First-principles data

Calculations on triclinic La11V12O36 (P1) with r2SCAN+U yield a shear modulus of 84 GPa and a modulus of elasticity of 218 GPa. Calculations on orthorhombic ScSn3 (Cmcm) with r2SCAN meta-GGA yield a shear modulus of 37 GPa and a modulus of elasticity of 92 GPa.